orthorhombic tellurium trioxide (space group Pnna, #52) | r2SCAN+D3(BJ) | direction-averaged optical dielectric constant 3.789 | n_avg (long-wavelength limit, mean over directions) 1.947
trigonal Al2O6SnZn (space group P-3m1, #164), at the lattice parameters of CdAl2SnO6 | SG4 | calculated energy gap 0.00 eV
HfTiBS (space group P63mc) | MACE-MPA-0 (machine-learned potential) | lowest optical phonon frequency at Γ (imaginary shown as negative) 66.32 cm-1
aluminum antimonide, +0.75% (110) biaxial strain | r²SCAN | lowest optical phonon frequency at Γ (imaginary shown as negative) 308.6 cm-1 | direction-averaged optical dielectric constant 10.28 | n_avg (long-wavelength limit, mean over directions) 3.207 [observed: unstrained AlSb (F-43m): electronic permittivity 10.24 (300 K); unstrained AlSb (zincblende, F-43m): refractive index 3.4 (at 785 nm)]
trigonal BaNiO8Si2Sr2 (space group P-3m1, #164) | r²SCAN | magnetic moment 0.14 Bohr magnetons per atom
Ta3Si2 (space group P4/mbm) | rMS-RPBEl | average DOS within approximately ±0.4 eV of the Fermi level 0.517 states/eV per atom
MgZrRuAg (space group P4mm) | rSCAN | heat of formation -0.29 eV atom⁻¹
AlSeH (space group P1) | HSE06+D3(BJ) (remark: doubtful: the differences between the cells may be largely numerical noise or rounding; without LO-TO splitting) | highest phonon wavenumber at q = 0 (without LO–TO splitting) 4300 cm-1
monoclinic AlAs4GaInV (space group Pm, #6), +1.6% [100] uniaxial strain | LDA | largest atomic spin magnetic moment 2.239 μ_B
orthorhombic Ir2Mn3RhSn3Ti3 (space group Imm2, #44) | PET-OMat-S (machine-learned potential) | heat of formation -0.43 eV atom⁻¹
orthorhombic CaO6SrTi2 (space group Imm2, #44) | GGA-PBEsol | volume 11.4 Å3/atom
hexagonal Ca4ClIN2 (space group P-6m2, #187) | r²SCAN | heat of formation -1.62 eV atom⁻¹
trigonal B2InP3 (space group P3m1, #156) | SevenNet-0 (machine-learned potential) (remark: doubtful: the cell is unstable against strain in DFT) | elastic stiffness constant C44 1.79 GPa | Poisson's ratio (Voigt–Reuss–Hill average) 0.437
Rh2Al3 (space group I4/mmm) | LDA | average DOS within approximately ±0.2 eV of the Fermi level 0.551 states/eV per atom
tetragonal Al4N5Sc (space group I-4m2, #119) | PET-OMat-S+D3(BJ) (machine-learned potential) | G_Hill 89.22 GPa | isotropic Young's modulus in the Voigt–Reuss–Hill (VRH) scheme 230.4 GPa | elastic stiffness constant C11 355.6 GPa | elastic stiffness constant C12 51.48 GPa | elastic stiffness constant C13 143.6 GPa | elastic stiffness constant C33 268.3 GPa
In6P3AsSb2 (space group P3m1), -1.5% uniaxial strain along [1-100] | SG4 | lowest optical phonon frequency at Γ (imaginary shown as negative) 20.41 cm-1
SnO2 (space group Pbca), +1% biaxial strain in the (001) plane | HSE (remark: without LO-TO splitting) | highest phonon wavenumber at q = 0 (without LO–TO splitting) 734 cm-1 [observed: unstrained SnO2 (rutile, P42/mnm): highest zone-centre phonon 782 cm⁻¹ (single crystal, B2g)]
MgIn2GeN4 (space group I-42m) | PET-MAD-S 1.6+D3(BJ) (machine-learned potential) | elastic stiffness constant C44 112.2 GPa | Poisson's ratio (Voigt–Reuss–Hill average) 0.290 | polycrystalline P-wave velocity 6.448 km s⁻¹ | shear sound speed (polycrystalline) 3.505 km s⁻¹ | θ_D^el 488.8 K
monoclinic Al2GaO6Pd3 (space group C2/m, #12) | GGA-PBEsol | heat of formation -1.80 eV atom⁻¹
B33 HfPt (space group Cmcm, #63) | HSE | calculated energy gap 0.00 eV
trigonal AlC2Ta2Zr3 (space group P3m1, #156) | SevenNet-0 (machine-learned potential) | elastic stiffness constant C44 40.80 GPa | Poisson's ratio (Voigt–Reuss–Hill average) 0.338 | polycrystalline P-wave velocity 4.814 km s⁻¹ | shear sound speed (polycrystalline) 2.380 km s⁻¹ | θ_D^el 309.2 K
monoclinic O8SSeTe2 (space group Cm, #8), +3% equibiaxial strain in (010), other strain components zero | r²SCAN | nearest-neighbor distance averaged over all atoms 1.715 Å | shortest center-to-vertex distance in the Se coordination polyhedron 1.698 Å | first-shell Se bond distance (max.) 1.720 Å
hexagonal CTi2Zr (space group P6_3/mmc, #194) | PET-OMAD-S (machine-learned potential) | elastic stiffness constant C44 29.87 GPa | Poisson's ratio (Voigt–Reuss–Hill average) 0.311 | polycrystalline P-wave velocity 5.786 km s⁻¹ | shear sound speed (polycrystalline) 3.030 km s⁻¹ | θ_D^el 407.2 K
tetragonal N2Ti2VW (space group P4mm, #99) | PET-MAD-S 1.6 (machine-learned potential) | lowest optical phonon frequency at Γ (imaginary shown as negative) 95.36 cm-1